| formula | symmetry | system | method | remark | result |
|---|---|---|---|---|---|
| cubic scandia | Ia-3 | Al(Sc)–Zr(Sc) complex, charge +1, on the Sc site with 6 O at 2.12 Å and the Sc site with 6 O at 2.08 to 2.16 Å, atom: Zr with 6 O at 2.06 to 2.16 Å, part of the defect | HSE06 ΔSCF on r2SCAN geometries | such values missed their lab check, which had only other elements | Zr 3d BE shift referenced to the zirconium-on-scandium defect with charge +1 -0.02 eV |
| a-ZrO2/a-Al2O3 stack | - | Zr atom (bonded to 6 O at 2.00 to 2.40 Å and 1 Al at 3.20 Å; 2.0 Å from the defect's centre; 0.4 Å into the amorphous ZrO2 from the interface) at an O vacancy (charge +1; spin moment 1 μB; 0.5 Å into the amorphous Al2O3 from the interface) in a stack | PBEsol ΔSCF on HSE06 geometries | atoms' shifts narrowly missed their lab check; one small model of the interface; the mean of any spin-split line | Zr 3d BE shift (reference: mean peak position inside the amorphous ZrO2, defect absent) 0.16 eV |